Lu2Ag2Sn (P4/mbm), (101) surface by DFT-r2SCAN -> surface energy 1.18 J/m²
Ti₁₅NbN₈ (Imm2) by DFT-r2SCAN -> formation energy -1.43 eV per atom
BiCuW₂O₈ (C2/m), (111̄) face by r2SCAN+rVV10 -> surface energy 0.70 J/m²
Cu6ZnGa3 (P21/m) by DFT-r2SCAN -> volume 12.6 Å³ per atom
SrHfO₃ (Pnma) by G₀W₀@r2SCAN (with r2SCAN's spin-orbit coupling added) -> theoretical least direct gap by G0W0 with spin-orbit coupling 6.47 eV, theoretical excess of the least direct gap over the band gap by G0W0 with spin-orbit coupling 0.00 eV
Y₈MgSc₁₈N₂₇ (P3̄m1), (022̄1) face by DFT-r2SCAN -> surface energy 1.49 J/m²
Sc2Mg2Ni (I4/mmm), (001) surface, no spin by r2SCAN+rVV10 -> surface energy 0.95 J/m²
YNiAl₅ (P4/mmm) by DFT-r2SCAN -> volume 17.2 Å³ per atom
Fe₃Al₁₃ (R3c) by DFT-r2SCAN -> net magnetic moment 0.00 μB per atom
CuPtPSe₂ (Cmc2₁) by r2SCAN+rVV10 -> net magnetic moment 0.00 μB per atom
Sr₃MoO₆ (R3̄) by r2SCAN+rVV10 -> density 5.14 g/cm³, energy above competing phases 39 meV/atom, cohesive energy 5.79 eV/atom
Hf₃V₂Ga₆ (Pmmn) by DFT-r2SCAN -> mean energy of a set of vacancies 1.48 eV
ZnIn2SnO6 (Ibca) by r2SCAN+rVV10 -> shear modulus 66 GPa, Young's modulus 175 GPa
K3MoCl6 (P21/c), (11-1) surface by the study of adsorption in HSE06+D4 (starting from r2SCAN's structures) -> adsorption energy of CO by HSE06+D4 -0.22 eV
Nb2S3 (P21/m), (10-1) surface, slab: large by RPBE -> adsorption energy of H by RPBE 0.65 eV
PbNi(BO₃)₂ (R3̄) by r2SCAN+U+rVV10 -> bulk modulus 162 GPa